## Ca2Pt2Ge [C2/c]
r²SCAN results
number of 5d electrons per platinum atom in filled states: 9.2
Pt 5d-band center vs. EF (occupied states): -3.58 eV
number of 4s electrons per germanium atom in filled states: 1.6
Ge 4s-band center vs. EF (occupied states): -8.88 eV
number of 4p electrons per germanium atom in filled states: 3.4
Ge 4p-band center vs. EF (occupied states): -3.42 eV

## Rb3AcPu2S6 [C2/m]
r2SCAN+rVV10 results
number of 4p electrons per rubidium atom in filled states: 6.0
DOS-weighted average of E − E_VBM over occupied Rb 4p states: -11.40 eV
number of 6d electrons per actinium atom in filled states: 1.7
number of 5f electrons per actinium atom in filled states: 0.4
DOS-weighted average of E − E_VBM over occupied Ac 5f states: -2.54 eV
number of 6d electrons per plutonium atom in filled states: 2.0

## Ti4CuZn5 [P4/mmm]
r²SCAN results
number of 3d electrons per titanium atom in filled states: 3.2
Ti 3d-band center vs. EF (occupied states): -1.46 eV
number of 3d electrons per copper atom in filled states: 9.8
Cu 3d-band center vs. EF (occupied states): -3.16 eV
number of 3d electrons per zinc atom in filled states: 9.9
Zn 3d-band center vs. EF (occupied states): -7.28 eV

## Ca3Mg3In2Ga [P-62m]
r²SCAN results
number of 4p electrons per gallium atom in filled states: 3.8
Ga 4p-band center vs. EF (occupied states): -1.63 eV

## TlCd2PaO6 [R3]
r²SCAN results
number of 6s electrons per thallium atom in filled states: 0.8
DOS-weighted average of E − E_VBM over occupied Tl 6s states: -5.26 eV
number of 6p electrons per thallium atom in filled states: 0.7
DOS-weighted average of E − E_VBM over occupied Tl 6p states: -3.04 eV
number of 4d electrons per cadmium atom in filled states: 9.9
DOS-weighted average of E − E_VBM over occupied Cd 4d states: -6.51 eV

## Co3Ir [Pnma]
r²SCAN results
number of 3d electrons per cobalt atom in filled states: 7.7
Co 3d-band center vs. EF (occupied states): -2.84 eV
number of 5d electrons per iridium atom in filled states: 8.0
Ir 5d-band center vs. EF (occupied states): -3.85 eV

## Ba2Cu3O2Se2 [I4/mmm]
r²SCAN results
number of 4p electrons per selenium atom in filled states: 5.1
Se 4p-band center vs. EF (occupied states): -3.41 eV

## VCr3Al [Cm]
r²SCAN results
number of 3d electrons per vanadium atom in filled states: 3.9
V 3d-band center vs. EF (occupied states): -1.46 eV
number of 3d electrons per chromium atom in filled states: 5.1
Cr 3d-band center vs. EF (occupied states): -1.90 eV
number of 3p electrons per aluminum atom in filled states: 2.5
Al 3p-band center vs. EF (occupied states): -2.88 eV